DFT results

[r2SCAN] Ba₃Ag₂Sn₂ [C2/m, monoclinic]: per-atom electron population of the occupied Ba(5p) states = 6.0, DOS-weighted average of E − EF over occupied Ba 5p states = -13.93 eV, per-atom electron population of the occupied Ag(4d) states = 9.9, DOS-weighted average of E − EF over occupied Ag 4d states = -4.66 eV, per-atom electron population of the occupied Sn(5s) states = 1.7, DOS-weighted average of E − EF over occupied Sn 5s states = -6.75 eV
[r2SCAN] CaAu₂Al₂ [I4/mmm, tetragonal]: per-atom electron population of the occupied Au(5d) states = 9.6, DOS-weighted average of E − EF over occupied Au 5d states = -5.52 eV, per-atom electron population of the occupied Al(3p) states = 2.5, DOS-weighted average of E − EF over occupied Al 3p states = -3.61 eV
[r2SCAN] KV3O8 [P21/m]: per-atom electron population of the occupied K(3p) states = 6.0, potassium 3p band centre (filled states only, valence band top at zero) = -10.82 eV, per-atom electron population of the occupied V(3d) states = 2.9, vanadium 3d band centre (filled states only, valence band top at zero) = -3.16 eV, per-atom electron population of the occupied O(2p) states = 4.7, oxygen 2p band centre (filled states only, valence band top at zero) = -2.23 eV
[r2SCAN+rVV10] ordered Cd₀.₂₅Zn₀.₇₅Se [P4̄m2, tetragonal]: per-atom electron population of the occupied Cd(4d) states = 10, cadmium 4d band centre (filled states only, valence band top at zero) = -8.03 eV, per-atom electron population of the occupied Zn(3d) states = 10, zinc 3d band centre (filled states only, valence band top at zero) = -6.42 eV, per-atom electron population of the occupied Se(4p) states = 5.2, selenium 4p band centre (filled states only, valence band top at zero) = -2.44 eV
[r2SCAN+rVV10] La₆Ga₂NF [Fm3̄m, cubic]: per-atom electron population of the occupied La(5d) states = 2.0, DOS-weighted average of E − EF over occupied La 5d states = -1.65 eV, per-atom electron population of the occupied La(4f) states = 0.2, DOS-weighted average of E − EF over occupied La 4f states = -1.92 eV, per-atom electron population of the occupied Ga(4s) states = 1.2, DOS-weighted average of E − EF over occupied Ga 4s states = -5.76 eV
[r2SCAN] Ca2MgAg3Sn4 [P-4m2]: per-atom electron population of the occupied Ag(4d) states = 9.8, DOS-weighted average of E − EF over occupied Ag 4d states = -5.17 eV, per-atom electron population of the occupied Sn(5s) states = 1.6, DOS-weighted average of E − EF over occupied Sn 5s states = -7.32 eV, per-atom electron population of the occupied Sn(5p) states = 3.5, DOS-weighted average of E − EF over occupied Sn 5p states = -2.43 eV
[r2SCAN] Ti₃Ru₄Al [Pmmm, orthorhombic]: per-atom electron population of the occupied Ti(3d) states = 2.7, DOS-weighted average of E − EF over occupied Ti 3d states = -2.38 eV, per-atom electron population of the occupied Ru(4d) states = 7.4, DOS-weighted average of E − EF over occupied Ru 4d states = -2.49 eV, per-atom electron population of the occupied Al(3p) states = 2.2, DOS-weighted average of E − EF over occupied Al 3p states = -3.34 eV
[r2SCAN] Na2NbSe3 [P-1]: per-atom electron population of the occupied Nb(4d) states = 3.9, per-atom electron population of the occupied Se(4p) states = 4.8, selenium 4p band centre (filled states only, valence band top at zero) = -2.64 eV
[r2SCAN] V₄W₃Ru [Pmmm, orthorhombic]: per-atom electron population of the occupied V(3d) states = 3.9, DOS-weighted average of E − EF over occupied V 3d states = -2.01 eV, per-atom electron population of the occupied W(5d) states = 5.1, DOS-weighted average of E − EF over occupied W 5d states = -2.43 eV, per-atom electron population of the occupied Ru(4d) states = 7.3, DOS-weighted average of E − EF over occupied Ru 4d states = -3.20 eV
[r2SCAN] LaY₂Ni₉ [R3̄m, rhombohedral]: per-atom electron population of the occupied La(5d) states = 2.6, DOS-weighted average of E − EF over occupied La 5d states = -2.89 eV, per-atom electron population of the occupied La(4f) states = 0.3, DOS-weighted average of E − EF over occupied La 4f states = -1.91 eV, per-atom electron population of the occupied Y(4d) states = 2.3, DOS-weighted average of E − EF over occupied Y 4d states = -2.62 eV
[r2SCAN] TlHgVO₅ [C2/c, monoclinic]: per-atom electron population of the occupied V(3d) states = 3.0, vanadium 3d band centre (filled states only, valence band top at zero) = -3.35 eV, per-atom electron population of the occupied O(2p) states = 4.9, oxygen 2p band centre (filled states only, valence band top at zero) = -2.31 eV
[r2SCAN] CaPdSn3 [I4mm]: per-atom electron population of the occupied Pd(4d) states = 9.4, DOS-weighted average of E − EF over occupied Pd 4d states = -3.73 eV, per-atom electron population of the occupied Sn(5s) states = 1.5, DOS-weighted average of E − EF over occupied Sn 5s states = -7.34 eV, per-atom electron population of the occupied Sn(5p) states = 2.8, DOS-weighted average of E − EF over occupied Sn 5p states = -3.25 eV